r2SCAN + T-matrix and Boltzmann transport gives Sb(C) in 3C-silicon carbide (+1 charge state, 1 × 10²⁰ defects per cm³, excluding phonon scattering by free carriers) (remark: this method missed its lab check on dopants that give free carriers; the defect's scattering is probably a little low; may not be converged in the phonon mesh) a LTC at 300 K with a 20 nm boundary MFP of 28.4 W/(m K), a LTC at 300 K with a 100 nm boundary MFP of 59.2 W/(m K) and a LTC at 300 K with a 1000 nm boundary MFP of 91.5 W/(m K).